Simulation summary

Mo Σ5(310) GB with a vacancy at its small-volume site (2× supercell) / PET-MAD (a learned potential) / E_seg per defect -0.959 eV / interfacial energy of the grain boundary 2.50 J m-2 / excess volume ΔV/A 0.342 Å
Σ11(113) Rh grain boundary with P segregated to interstitial site 3 / PET-MAD (a learned potential) / E_seg per defect -1.09 eV / interfacial energy of the grain boundary -1.03 J m-2 / excess volume ΔV/A 0.985 Å